Calculated properties

r2SCAN gives scheelite-type yttrium orthovanadate (uniaxial strain ε = -4.5% along [001]) an energy relative to the unstrained structure of 14.16 meV/atom and a uniaxial tensile stress (negative in compression) of -8.472 GPa. MACE-MPA-0 (machine-learned potential) gives Ti6Si2BC (C2/m, monoclinic) (+2% (001) biaxial strain) an energy relative to the unstrained structure of 9.035 meV/atom and an average in-plane normal stress (+ tensile, − compressive) of 5.199 GPa. MACE-MPA-0 (machine-learned potential) gives GeSe (P63/mmc) (+1.2% biaxial strain in the (10-10) plane) an energy relative to the unstrained structure of 2.282 meV/atom and an average in-plane normal stress (+ tensile, − compressive) of 1.297 GPa. MEAM (force field) gives MoPd8 (I4/mmm, tetragonal) (+1.5% equibiaxial strain in (001), other strain components zero) an energy relative to the unstrained structure of 8.519 meV/atom and an average in-plane normal stress (+ tensile, − compressive) of 5.909 GPa. PET-OMat-S (machine-learned potential) predicts that CoNiAl2 (Pmma, orthorhombic) (-1% (010) biaxial strain) has an energy relative to the unstrained structure of 1.351 meV/atom and an average in-plane normal stress (+ tensile, − compressive) of -1.757 GPa. GFN1-xTB (tight binding) predicts that In6GaAlN8 (P3m1, trigonal) (+2.4% equibiaxial strain in (0001), other strain components zero) has an energy relative to the unstrained structure of 10.34 meV/atom and an average in-plane normal stress (+ tensile, − compressive) of 4.096 GPa. MACE-MPA-0+D3(BJ) (machine-learned potential) gives Li14Mn2O9 (P-3, trigonal) (+3% (0001) biaxial strain) an energy relative to the unstrained structure of 7.171 meV/atom and an average in-plane normal stress (+ tensile, − compressive) of 3.872 GPa. HSE06 gives CaRh3Ge2 (P6/mmm, hexagonal) (uniaxial strain ε = -2% along [0001]) an energy relative to the unstrained structure of 4.476 meV/atom and a uniaxial tensile stress (negative in compression) of -4.077 GPa.